LC-ωPBE predicts that CaPbTi₂O₆ (space group #25) has a calculated energy gap of 9.20 eV.

r2SCAN meta-GGA gives AlB₂N₃ (space group #36) a calculated energy gap of 4.98 eV.

HSE06 hybrid DFT gives Ga₃In₂Bi₅ (space group #119) (ε_biax = +1.6% in the (100) plane) a density of electronic states g(E) within roughly 0.2 eV on either side of the Fermi level of 0.051 states/eV per atom, a strain-induced change in total energy of 4.143 meV/atom and a mean in-plane stress (negative in compression) of 1.175 GPa.

TM predicts that Zr₂SSeTe₂ (space group #156) (uniaxial strain ∥ [112̄0]: +1.6%) has a calculated energy gap of 0.00 eV.

Measurements on TiO2 (P42/mnm) find a smallest direct gap of 3.2 eV (rutile). HSE06 hybrid DFT gives rutile TiO2 (space group P42/mnm) a calculated smallest valence-to-conduction band gap at the same k-point of 3.383 eV.

r2SCAN+D3(BJ) predicts that La₃H₂FCl₆ (space group #8) has an E_form of -2.57 eV per atom.

SevenNet-0+D3(BJ) (machine-learned potential) predicts that LaBiSc2O6 (space group Imm2) has an E_form of -3.06 eV per atom.

GGA-PBEsol predicts that rock-salt SrO (space group #225) (uniaxial strain ∥ [110]: +1%) has a minimum optical phonon frequency ω_min at the Γ point (imaginary modes negative) of 196.1 cm⁻¹.

HISS+SOC predicts that Ca₂CdAsSb (space group #36) has a calculated energy gap of 1.45 eV.

HSE06 hybrid DFT gives Li2ZnSnS3Se (space group P1) an E_form of -1.00 eV per atom.

PET-OMAD-S (machine-learned potential) gives Ti2TaBi (space group P4/mmm) a polycrystalline shear modulus in the Voigt-Reuss-Hill approximation of 39.61 GPa, an aggregate Young's modulus Y (VRH) of 106.4 GPa, an elastic stiffness constant C11 of 155.1 GPa, an elastic stiffness constant C12 of 111.0 GPa, an elastic stiffness constant C13 of 79.98 GPa and an elastic stiffness constant C33 of 167.9 GPa.

GGA-PBEsol predicts that LuBr₂I (space group #63) has a bulk modulus of 14 GPa.

Stillinger-Weber (force field) predicts that Cd₃HgS₂Te₂ (space group #160) has a volume per atom of 29.1 Å³ per atom.

r2SCAN meta-GGA predicts that K₂CdSnS₄ (space group #121) (+1.5% biaxial strain parallel to (110), zero out-of-plane strain) has an average nearest-neighbour interatomic distance of 2.672 Å, a shortest center-to-vertex distance in the Cd coordination polyhedron of 2.611 Å and a longest Cd–neighbour distance in the first coordination sphere of 2.613 Å.

HSE06+D3(BJ) gives Ti₂GeAsTe₂ (space group #115) (lattice fixed to that of Ti₂SiAsTe₂) a density of electronic states g(E) within roughly 0.2 eV on either side of the Fermi level of 0.279 states/eV per atom.

r2SCAN meta-GGA gives Zr3SiSe (space group Cmcm) (+2.4% biaxial strain in the (001) plane) a minimum optical phonon frequency ω_min at the Γ point (imaginary modes negative) of 69.09 cm⁻¹.